- monoclinic hafnium oxide, (Lu_Hf + Si_Hf) complex: DFT-HSE06 (remark: some electrons of Lu_Hf–Si_Hf(-2) may be the host's own) binding energy (> 0 is attractive) for Lu_Hf^- + Si_Hf^- ⇌ (Lu_Hf–Si_Hf)^2- 0.09 eV
- HZO [Pc, No. 7], (Si_Hf + W_Hf) complex, ordered alloy structure: DFT-HSE06 (remark: some electrons of Si_Hf–W_Hf(-6) may be the host's own; Si_Hf–W_Hf(-6) may not be converged; the host may rearrange around Si_Hf–W_Hf(-6); some electrons of Si_Hf(-2) may be the host's own; some electrons of W_Hf(-6) may be the host's own; W_Hf(-6) may not be converged; the host may rearrange around W_Hf(-6)) binding energy (> 0 is attractive) for Fermi energy at the conduction band edge -0.46 eV